{"compound": "OH-terminated amorphous InGaZnO₄ (6.9 OH nm⁻²)", "system": "surface O atom (bonded to 2 H and In; donating an H bond to Cl, donating an H bond to O; 0.3 Å above the adsorbate-free surface's top heavy atom) beside intact adsorbed ZrCl4, surface concentration Γ = 0.86 nm⁻²", "method": "r2SCAN ΔSCF on r2SCAN+rVV10 geometries", "remark": "its lab check passed, but had no case like this; one small patch, and a learned potential made the glass; the surface is metastable, as it has a lower form; a bond of the surface opens", "O 1s core-level binding energy (CLBE, from the surface's pre-adsorption vacuum level, aligned to one measured peak) [eV]": 537.76, "O 1s binding energy shift relative to the substrate peak [eV]": 3.21, "initial-state contribution to the substrate-referenced oxygen 1s binding-energy shift [eV]": 1.48, "O 1s core-level shift from the substrate line (final-state part only) [eV]": 1.73}
{"compound": "hexagonal La₂O₃(0001) hydroxylated to 10.0 OH groups/nm²", "system": "surface O atom (bonded to H and 3 La; 0.2 Å below the adsorbate-free surface's top heavy atom) beside the adsorbed product of the step O-H* + MoO2Cl2 → O-MoO2Cl* + HCl, surface concentration Γ = 0.83 nm⁻²", "method": "HSE06 ΔSCF on r2SCAN+rVV10 geometries", "remark": "its lab check passed, but had no case like this; one of several forms of this termination; the surface is metastable, as it has a lower form; the product may have lower forms; a little less sure, as it converged slowly", "O 1s core-level binding energy (CLBE, from the surface's pre-adsorption vacuum level, aligned to one measured peak) [eV]": 534.28}
{"compound": "hydroxylated (0001) slab of wurtzite ZnO (bridging OH: 5.6 nm⁻²)", "system": "O atom (in C2H5O3Zn; bonded to H and O; accepting an H bond from O, donating an H bond to O) of the adsorbed product of the step O-ZnEt* + O3 → O-Zn(CH2CH2-OOOH)* (earlier: ZnEt2 binds at O-H and loses Et as C2H6), surface concentration Γ = 0.92 nm⁻²", "method": "PBEsol ΔSCF on r2SCAN+rVV10 geometries", "remark": "its lab check passed, but had no case like this; the slab has an unscreened polarization field; the slab's own field lowers the top's lines by roughly 0.2 eV against the substrate's; the product may have lower forms; less sure, as electrons probably drifted into a level that the hole pulls down", "O 1s core-level binding energy (CLBE, from the surface's pre-adsorption vacuum level, aligned to one measured peak) [eV]": 535.84, "O 1s binding energy shift relative to the substrate peak [eV]": 2.32}
{"compound": "hydroxylated anatase TiO2(001), with 4.7 terminal OH per nm²", "system": "surface O atom (bonded to Ti, and to Hf of the adsorbate; accepting an H bond from O; 0.1 Å above the adsorbate-free surface's top heavy atom) beside reacted Hf(NMe2)4 (turned into C8H25HfN4 (with H from the slab, on O and Ti)), coverage 0.78 per nm²", "method": "PBEsol ΔSCF on r2SCAN+rVV10 geometries", "remark": "its lab check passed, but had no case like this; the real surface's full reconstruction is left out; other products may be lower", "O 1s core-level binding energy (CLBE, from the surface's pre-adsorption vacuum level, aligned to one measured peak) [eV]": 535.58, "O 1s binding energy shift relative to the substrate peak [eV]": -0.11}
{"compound": "amorphous SiO2 between Pt(111) electrodes", "system": "O atom (bonded to 1 Si at 1.59 Å and 1 Pt at 2.00 Å with an angle of 132°; 1.8 Å into the amorphous SiO2 from the electrode's outer plane) in a stack", "method": "PBEsol ΔSCF on r2SCAN geometries", "remark": "atoms' shifts narrowly missed their lab check; one small model of the interface; the stack has a lower, rebuilt form; the oxide's binding energies are probably too high", "O 1s core-level binding energy referenced to EF and calibrated against one experimental peak [eV]": 529.62}
{"compound": "(001)-oriented monoclinic HfO₂ between (001)-oriented TaN electrodes", "system": "O atom (bonded to 3 Hf at 2.00 to 2.12 Å; 3.4 Å into the monoclinic HfO2(001) from the electrode's outer plane) in a stack", "method": "r2SCAN ΔSCF", "remark": "atoms' shifts narrowly missed their lab check; one small model of the interface; the stack has a lower, rebuilt form; the oxide's binding energies are probably too high", "O 1s core-level binding energy referenced to EF and calibrated against one experimental peak [eV]": 531.29}
{"compound": "amorphous HfO₂ capacitor with Ti₃AlC(001) electrodes", "system": "O atom (bonded to 2 Hf at 2.00 to 2.03 Å and 1 Ti at 2.00 Å; 2.8 Å from the defect's centre; 2.0 Å into the amorphous HfO2 from the electrode's outer plane) at an O vacancy (1.8 Å into the amorphous HfO2 from the electrode's outer plane) in a stack", "method": "PBEsol ΔSCF on r2SCAN geometries", "remark": "atoms' shifts narrowly missed their lab check; one small model of the interface; the stack's own moments are left out; the oxide's binding energies are probably too high", "O 1s core-level binding energy referenced to EF and calibrated against one experimental peak [eV]": 530.95}
{"compound": "Mo(110)-(2×1) with 0.5 ML of O in threefold hollow sites", "system": "O atom (in CH3O3S; bonded to S, and to 2 Mo of the surface) of reacted MeSO3H (split into CH3O3S (on Mo) and H (on O)), surface concentration Γ = 0.89 nm⁻²", "method": "r2SCAN ΔSCF on r2SCAN+rVV10 geometries", "remark": "its lab check passed, but had no case like this; other products may be lower", "O 1s core-level binding energy relative to EF (calibrated against one experimental peak) [eV]": 532.57}
{"compound": "trimethylsilylated α-cristobalite SiO₂(101) (2.4 OSiMe3/nm², 2.4 OH/nm²)", "system": "surface O atom (bonded to H and Si, and to Ga of the adsorbate; 3.4 Å below the adsorbate-free surface's top heavy atom) beside intact adsorbed GaMe3, surface concentration Γ = 0.61 nm⁻²", "method": "HSE06 ΔSCF on r2SCAN+rVV10 geometries", "remark": "its lab check passed, but had no case like this; one of several forms of this termination", "O 1s core-level binding energy (CLBE, from the surface's pre-adsorption vacuum level, aligned to one measured peak) [eV]": 538.28, "O 1s binding energy shift relative to the substrate peak [eV]": 1.05}
{"compound": "orthorhombic Hf0.5Zr0.5O2 between W(001) electrodes with 6.0 more O per nm²", "system": "O atom (bonded to 1 W at 1.92 Å and 2 Zr at 2.09 Å; 1.7 Å into the orthorhombic Hf0.5Zr0.5O2 from the electrode's outer plane that the polarization points towards) in a stack", "method": "r2SCAN ΔSCF", "remark": "atoms' shifts narrowly missed their lab check; one small model of the interface; the stack has a lower, rebuilt form; the oxide's binding energies are probably too high", "O 1s core-level binding energy referenced to EF and calibrated against one experimental peak [eV]": 530.36}
{"compound": "fluorinated m-HfO₂(1̄11) at a coverage of 18.3 F atoms nm⁻²", "system": "O atom (bonded to C, and to Hf of the surface) of intact adsorbed HCOOH, surface concentration Γ = 0.76 nm⁻²", "method": "r2SCAN ΔSCF on r2SCAN+rVV10 geometries", "remark": "its lab check passed, but had no case like this; the surface is metastable, as it has a lower form; a bond of the surface opens", "O 1s core-level binding energy (CLBE, from the surface's pre-adsorption vacuum level, aligned to one measured peak) [eV]": 539.73, "O 1s binding energy shift relative to the substrate peak [eV]": 1.90, "initial-state contribution to the substrate-referenced oxygen 1s binding-energy shift [eV]": 0.47, "O 1s core-level shift from the substrate line (final-state part only) [eV]": 1.43}
{"compound": "GeO₂/Ge(001) interface", "system": "mean line of the regular O atoms inside the amorphous GeO2 in a stack", "method": "HSE06 ΔSCF", "remark": "one small model of the interface", "O 1s peak position in binding energy (zero at the Ge VBM, one-point experimental calibration) [eV]": 531.34}
{"compound": "gaseous tetramethoxohafnium (Hf(OMe)4)", "system": "O atom (bonded to C and Hf; one of 4 alike), isolated molecule", "method": "RPBE ΔSCF on r2SCAN+rVV10 geometries", "remark": "its lab check passed, but lacked some of these elements", "EB(O 1s) (E_vac = 0, calibrated to one experimental line) [eV]": 536.77, "O 1s chemical shift referenced to the oxygen atom bonded to 2 H in the free H₂O molecule [eV]": -3.13}
{"compound": "metal-insulator-metal stack of monoclinic (010) HfO₂ with (001) TiN electrodes and an additional oxygen dose of 3.7 × 10¹⁴ atoms/cm²", "system": "O atom (bonded to 1 Ti at 2.08 Å and 3 Hf at 2.19 to 2.25 Å; 2.8 Å from the defect's centre; 2.1 Å into the monoclinic HfO2(010) from the electrode's outer plane) at an O vacancy (2.0 Å into the monoclinic HfO2(010) from the electrode's outer plane) in a stack", "method": "LAK ΔSCF on r2SCAN geometries", "remark": "atoms' shifts narrowly missed their lab check; one small model of the interface; includes a wider rearrangement of the stack; atoms move off their sites; the defect has rebonded away from its first site; the oxide's binding energies are probably too high", "O 1s core-level binding energy referenced to EF and calibrated against one experimental peak [eV]": 530.74}
{"compound": "TiN(111) with a complete O monolayer at the would-be N positions and 1/3 ML of H bound to O", "system": "O atom (bonded to Ru, and to Ti of the surface; one of 2 alike) of intact adsorbed RuO4, surface concentration Γ = 1.08 nm⁻²", "method": "r2SCAN ΔSCF on r2SCAN+rVV10 geometries", "remark": "its lab check passed, but had no case like this; an idealized termination; partly dissociated, with a bond stretched by over 18%; a bond of the surface opens", "O 1s core-level binding energy relative to EF (calibrated against one experimental peak) [eV]": 529.98}
{"compound": "hydroxylated α-Al₂O₃(0001) surface with 15.3 bridging OH groups per nm²", "system": "surface O atom (bonded to H and 2 Al, and to Ga of the adsorbate; donating 2 H bonds to O; level with the adsorbate-free surface's top heavy atom) beside intact adsorbed GaMe, surface concentration Γ = 0.73 nm⁻²", "method": "HSE06 ΔSCF on r2SCAN+rVV10 geometries", "remark": "its lab check passed, but had no case like this", "O 1s core-level binding energy (CLBE, from the surface's pre-adsorption vacuum level, aligned to one measured peak) [eV]": 535.67, "O 1s binding energy shift relative to the substrate peak [eV]": 1.52}
{"compound": "Si₀.₅Ge₀.₅(100) with Si–OH and Ge–H on every dimer, alternating sides along the dimer row", "system": "surface O atom (bonded to Si, and to Hf of the adsorbate; level with the adsorbate-free surface's top heavy atom) beside the adsorbed product of the step O-H* + Hf(NMe2)4 → O-Hf(NMe2)3* + HNMe2, surface concentration Γ = 0.82 nm⁻²", "method": "r2SCAN ΔSCF on r2SCAN+rVV10 geometries", "remark": "its lab check passed, but had no case like this; one random arrangement of the alloy; the product may have lower forms", "O 1s core-level binding energy (CLBE, from the surface's pre-adsorption vacuum level, aligned to one measured peak) [eV]": 534.90}
{"compound": "gaseous carbon monoxide (CO)", "system": "O atom (bonded to C), isolated molecule", "method": "HSE06 ΔSCF on r2SCAN+rVV10 geometries", "EB(O 1s) (E_vac = 0, calibrated to one experimental line) [eV]": 542.61, "O 1s chemical shift referenced to the oxygen atom bonded to 2 H in the free H₂O molecule [eV]": 2.71}
{"compound": "clean (010)-oriented NiSi surface (Pnma convention, b shorter than a and c)", "system": "O atom (bonded to Si and 2 Ni of the surface) of reacted O3 (split into O (on Si) and 2 × O (on Ni and Si)), surface concentration Γ = 0.89 nm⁻²", "method": "RPBE ΔSCF on r2SCAN+rVV10 geometries", "remark": "its lab check passed, but had no case like this; the thin slab distorts; the surface is metastable, as it has a lower form; other products may be lower", "O 1s core-level binding energy relative to EF (calibrated against one experimental peak) [eV]": 530.32}
{"compound": "bare rutile GeO2(110)", "system": "surface O atom (bonded to 3 Ge; 1.2 Å below the surface's top heavy atom; one of 12 alike)", "method": "PBEsol ΔSCF on r2SCAN+rVV10 geometries", "remark": "its lab check passed, but had no case like this", "EB(O 1s) (E_vac = 0, calibrated to one experimental line) [eV]": 538.43, "O 1s binding energy shift relative to the substrate peak [eV]": 0.50}
{"compound": "amorphous HfO₂ sandwiched between two Ru(0001) electrodes", "system": "O atom (bonded to 3 Hf at 2.11 to 2.25 Å and 2 Ru at 2.22 to 2.42 Å; 1.9 Å into the amorphous HfO2 from the electrode's outer plane) in a stack", "method": "LAK ΔSCF on r2SCAN geometries", "remark": "atoms' shifts narrowly missed their lab check; one small model of the interface; the stack has a lower, rebuilt form; the oxide's binding energies are probably too high", "O 1s core-level binding energy referenced to EF and calibrated against one experimental peak [eV]": 530.74}
{"compound": "hydroxylated monoclinic ZrO2(-111), with 4.5 bridging OH per nm²", "system": "surface O atom (bonded to Zr, and to Zr of the adsorbate; accepting an H bond from O; 0.3 Å above the adsorbate-free surface's top heavy atom) beside the adsorbed product of the step O-Zr(C5H5)(NMe2)2* + H2O → O-Zr(C5H5)(NMe2)(OH)* + HNMe2 (earlier: ZrCp(NMe2)3 binds at O-H and loses NMe2 as HNMe2), coverage 0.75 per nm²", "method": "r2SCAN ΔSCF on r2SCAN+rVV10 geometries", "remark": "its lab check passed, but had no case like this; the product may have lower forms", "O 1s core-level binding energy (CLBE, from the surface's pre-adsorption vacuum level, aligned to one measured peak) [eV]": 534.31, "O 1s binding energy shift relative to the substrate peak [eV]": -0.35, "initial-state contribution to the substrate-referenced oxygen 1s binding-energy shift [eV]": -0.31, "O 1s core-level shift from the substrate line (final-state part only) [eV]": -0.04}
{"compound": "SiO2 on Si(001) under 1.5% biaxial tension", "system": "mean line of the regular O atoms inside the amorphous SiO2 in a stack", "method": "PBEsol ΔSCF on HSE06 geometries", "remark": "one small model of the interface", "O 1s peak position in binding energy (zero at the Si VBM, one-point experimental calibration) [eV]": 532.91}
{"compound": "hydroxylated MgO(111), with 13.1 bridging OH per nm²", "system": "surface O atom (bonded to 2 H and 3 Mg; donating an H bond to Cl, donating an H bond to O; 0.2 Å above the adsorbate-free surface's top heavy atom) beside intact adsorbed TiCl4, coverage 1.09 per nm²", "method": "HSE06 ΔSCF on r2SCAN+rVV10 geometries", "remark": "its lab check passed, but had no case like this; a bond of the surface opens", "O 1s core-level binding energy (CLBE, from the surface's pre-adsorption vacuum level, aligned to one measured peak) [eV]": 536.22, "O 1s binding energy shift relative to the substrate peak [eV]": 4.13}